Computed values

Calculations on Sn on Ga's site with added H near the interface of amorphous SiO2 on β-Ga2O3(-201) (2.6 Å deep, β-Ga2O3 side of interface 1) with DFT-r2SCAN (remark: one site in one model; not checked against measurements) yield a passivation reaction energy (negative if exothermic) exchanging atoms with H2 molecules (Fermi level at mid-gap of β-Ga2O3) of -0.40 eV.